Computed values

compound; space group; case; measured; theory; result
Li2YBiS4; C2/m; -; -; PBEsol; "ρ 4.517 g cm⁻³; avg. NN distance r_NN 2.703 angstrom; a-axis length 12.46 angstrom; b 3.890 angstrom; cell parameter along the c axis 6.787 angstrom; β angle of the conventional unit cell 100.4 degrees"
PtSi; P213; -; PtSi (Pnma): density = 12.4 g/cm³ (300 K); PBEsol; "ρ 12.60 g cm⁻³; avg. NN distance r_NN 2.446 angstrom; a-axis length 4.900 angstrom; average distance from the Pt site to its 7 nearest neighbors 2.613 angstrom"
ordered InAs0.5Sb0.5; #25; -; -; PBEsol; "ρ 7.203 g cm⁻³; avg. NN distance r_NN 2.879 angstrom; a-axis length 5.506 angstrom; b 5.676 angstrom; cell parameter along the c axis 3.145 angstrom; mean radius of the first coordination shell around the indium site 3.032 angstrom"
Ba2NbZrO6; #123; -; -; PBEsol; "ρ 6.506 g cm⁻³; avg. NN distance r_NN 2.223 angstrom; a-axis length 4.134 angstrom; cell parameter along the c axis 8.286 angstrom; average distance from the Nb site to its 6 nearest neighbors 2.052 angstrom"
O3-LiCoO2; -; at p = 10 GPa; LiCoO2 (layered rhombohedral, R-3m) at ambient pressure: density = 5.05 g/cm³; PBEsol; "ρ 5.450 g cm⁻³; avg. NN distance r_NN 1.923 angstrom; average distance from the Co site to its 4 nearest neighbors 1.889 angstrom"
CaCu5-type LaCu5; #191; -; a = 5.186, c = 4.11 Å (D2d); PBEsol; "ρ 8.343 g cm⁻³; avg. NN distance r_NN 2.572 angstrom; a-axis length 5.101 angstrom; cell parameter along the c axis 4.033 angstrom; average distance from the La site to its 18 nearest neighbors 3.149 angstrom"
LiAg2Ga; Fm-3m; -; -; PBEsol; "ρ 7.971 g cm⁻³; avg. NN distance r_NN 2.705 angstrom; a-axis length 6.246 angstrom; average distance from the Ga site to its 8 nearest neighbors 2.705 angstrom"
PbSnTi2O6; #123; -; -; r²SCAN; "ρ 7.081 g cm⁻³; avg. NN distance r_NN 2.127 angstrom; a-axis length 5.558 angstrom; cell parameter along the c axis 3.929 angstrom; average distance from the Sn site to its 12 nearest neighbors 2.775 angstrom"
Sc2Cl3Br3; Pm; -; -; PBEsol; "ρ 3.040 g cm⁻³; avg. NN distance r_NN 2.560 angstrom; b 3.411 angstrom; β angle of the conventional unit cell 117.2 degrees; average distance from the Sc site to its 9 nearest neighbors 2.896 angstrom"
KBiHf2O6; #25; -; -; PBE; "ρ 8.098 g cm⁻³; avg. NN distance r_NN 2.155 angstrom; a-axis length 4.119 angstrom; b 8.343 angstrom; cell parameter along the c axis 4.183 angstrom; average distance from the Hf site to its 6 nearest neighbors 2.097 angstrom"
HfTi2TaSi8; #6; -; -; r²SCAN; "ρ 6.341 g cm⁻³; avg. NN distance r_NN 2.511 angstrom; a-axis length 7.119 angstrom; b 3.590 angstrom; cell parameter along the c axis 7.192 angstrom; β angle of the conventional unit cell 104.4 degrees"
Mn2Ag3Ni3; #115; -; -; PBE; "ρ 8.905 g cm⁻³; avg. NN distance r_NN 2.665 angstrom; a-axis length 3.845 angstrom; cell parameter along the c axis 7.690 angstrom; average distance from the Ag site to its 12 nearest neighbors 2.734 angstrom"